DFT results

ordered Ga₀.₈₇₅Al₀.₁₂₅As (space group F4̄3m, cubic), niobium dopant on a gallium site (Nb_Ga), alloy with ordered site occupancy, 4a crystallographic site with 4 adjacent arsenic atoms, 2.46 Å away on average | DD-RSH-CAM | emission bandwidth at 300 K for electron capture by a center of charge +1 0.18 eV
zircon-type HfSiO₄, interstitial titanium (Tiᵢ) | HSE06 hybrid DFT (remark: a lower state may be missing; this method missed its lab check on levels) | emission bandwidth at 300 K for electron capture by a center of charge +3 0.71 eV
zeta-Nb₂O₅, interstitial potassium (Kᵢ) | DD-RSH-CAM (remark: a lower state may be missing; not converged with the cell's size; this method missed its lab check on levels) | luminescence band width at 300 K for capture of a hole by the defect with charge 0 0.62 eV
zinc-blende AlAs, molybdenum dopant on an aluminum site (Mo_Al) | DD-RSH-CAM | luminescence band width at 300 K for capture of a hole by the defect with charge 0 0.30 eV
ZrSiO4 (space group I41/amd), Ti on Si's site | HSE06 hybrid DFT (remark: this method missed its lab check on levels) | luminescence band width at 300 K for capture of a hole by the defect with charge -1 0.79 eV
ordered Mg₀.₇₅Cd₀.₂₅Te (space group P4̄3m, cubic), arsenic dopant on a cadmium site (As_Cd), ordered phase of the alloy | DD-RSH-CAM | luminescence band width at 300 K for capture of a hole by the defect with charge 0 0.53 eV
α-BeO, interstitial iron (Feᵢ) | DD-RSH-CAM (remark: a lower state may be missing; the guest may have taken a host atom's site; this method missed its lab check on levels) | luminescence band width at 300 K for capture of a hole by the defect with charge +1 0.92 eV
rhombohedral TiBaO₃, interstitial phosphorus (Pᵢ) | DD-RSH-CAM (remark: a lower state may be missing; this method missed its lab check on levels) | luminescence band width at 300 K for capture of a hole by the defect with charge +2 0.80 eV
zinc-blende GaP (space group F-43m), K on Ga's site | HSE06 hybrid DFT | luminescence band width at 300 K for capture of a hole by the defect with charge -2 0.33 eV
ordered In₀.₂₅Al₀.₇₅P (space group P4̄3m, cubic), lanthanum dopant on an indium site (La_In), ordered phase of the alloy | DD-RSH-CAM | emission bandwidth at 300 K for electron capture by a center of charge +1 0.31 eV
ordered AlSb₀.₇₅As₀.₂₅ (space group P4̄3m, cubic), phosphorus dopant on an aluminum site (P_Al), ordered phase of the alloy | DD-RSH-CAM | emission bandwidth at 300 K for electron capture by a center of charge +1 0.22 eV
cubic TiSrO₃, rhodium dopant on a strontium site (Rh_Sr) | DD-RSH-CAM (remark: a charge may not be stable) | luminescence band width at 300 K for capture of a hole by the defect with charge 0 0.78 eV
zinc-blende ZnS (space group F4̄3m, cubic), tantalum dopant on a zinc site (Ta_Zn) | HSE06 hybrid DFT | emission bandwidth at 300 K for electron capture by a center of charge +2 0.34 eV
Al₂MgO₄ spinel (space group Fd3̄m, cubic), titanium dopant on a magnesium site (Ti_Mg) | DD-RSH-CAM (remark: this method missed its lab check on levels) | emission bandwidth at 300 K for electron capture by a center of charge +2 0.98 eV
rhombohedral perovskite AlLaO₃, interstitial nitrogen (Nᵢ) | HSE06 hybrid DFT (remark: a lower state may be missing; this method missed its lab check on levels) | emission bandwidth at 300 K for electron capture by a center of charge 0 0.81 eV
ordered In₀.₂₅Al₀.₇₅As (space group P4̄3m, cubic), tantalum dopant on an indium site (Ta_In), ordered phase of the alloy | HSE06 hybrid DFT | emission bandwidth at 300 K for electron capture by a center of charge +1 0.20 eV
ferroelectric NbLiO₃, palladium dopant on a niobium site (Pd_Nb) | HSE06 hybrid DFT (remark: a charge may not be stable) | luminescence band width at 300 K for capture of a hole by the defect with charge -2 0.74 eV
cubic Dy2O3, Ni on Dy's site, on the 8a site with 6 O neighbours at a mean 2.28 Å | DD-RSH-CAM (remark: this method missed its lab check on levels) | emission bandwidth at 300 K for electron capture by a center of charge 0 0.73 eV
MgZnSe2 (space group P-4m2), Bi on Zn's site, an ordered alloy | HSE06 hybrid DFT | luminescence band width at 300 K for capture of a hole by the defect with charge 0 0.47 eV